First-principles data

When orthorhombic potassium barium hydride K₅BaH₇ [Cmcm] is calculated with DFT-HSE06, the calculated E_gap is 3.91 eV.
When monoclinic MgCrAs₂O₇ [P2₁/c] is calculated with DFT-HSE06, the calculated E_gap is 2.76 eV.
We ran DFT-HSE06 on double perovskite Ca₂GaNbO₆ and found that its calculated E_gap is 5.36 eV.
When orthorhombic bismuth indium sulfide Bi₂InS₄ [Pbam] is calculated with DFT-HSE06, the calculated E_gap is 0.00 eV.